Simulation summary

Crystal & Space group & Method & Result \\
\hline
GePOBr7 & R3 & r2SCAN+D4 & formation energy -0.7 eV/atom \\
GdPt2Cd4 & I4/mmm, No. 139 & the learned potential PET-OMATPES, at its own relaxed structure and not DFT's & MLIP-relaxed volume 19.96 Å3/atom; ΔEf (MLIP-only relaxation) -0.351 eV/atom; energy above hull (E_hull) from relaxation with only a machine learning interatomic potential 214 meV/atom \\